LDA on r2SCAN+rVV10 geometries gives a free-standing (0001)-cut membrane of corundum-structured Al₂O₃ (R3̄c) comprising 7 cationic layers (indexed on a 4.8 × 4.8 × 13.0 Å cell, 2×2 cell, bare, doped with 1 Y for Al per 78 Å² cell, dopants in the middle layers) (remark: not checked against measurements) a solution energy (taking up bixbyite Y2O3 and giving off corundum) of 2.264 eV per Y and an unsigned change in vacuum-level step relative to the undoped film of 0.36 eV.
one-shot HSE06 on r2SCAN+rVV10 orbitals and geometries gives a slab model of the tetragonal HfO₂ (101) surface (P42/nmc, free-standing, 6 cation layers) (indexed on a 3.6 × 3.6 × 5.2 Å cell, bare, doped with 2 Y for Hf and 1 O vacancy per 45 Å² cell, dopants in the outermost cation layer) (remark: not checked against measurements; the doped film is only metastable) a solution energy with chemical potentials set by bixbyite-type Y₂O₃ and m-HfO₂ of -0.895 eV per Y.
one-shot HSE06 on r2SCAN+rVV10 orbitals and geometries predicts that a free-standing (001) slab of polar orthorhombic (Pca21) Hf₀.₅Zr₀.₅O₂ with 6 cation layers (polar axis c, Hf and Zr in alternate planes, 1×2 cell, with 2 × (OH⁻ added on the positive face and H⁺ added on the negative face), doped with 2 Y for Hf and 1 O vacancy per 53 Å² cell, dopants in the outermost cation layer at the polarization's negative face) (remark: not checked against measurements) has a solution energy with chemical potentials set by bixbyite-type Y₂O₃ and m-HfO₂ of -0.371 eV per Y.
one-shot HSE06 on r2SCAN+rVV10 orbitals and geometries gives a free-standing (100) film of 6 cation layers cut from polar orthorhombic (Pca21) ZrO2 (polar axis c, 1×2 cell, bare, doped with 2 Y for Zr and 1 O vacancy per 51 Å² cell, dopants in the second cation layer) (remark: not checked against measurements; the doped film is only metastable) a solution energy with chemical potentials set by bixbyite-type Y₂O₃ and m-ZrO₂ of 0.508 eV per Y.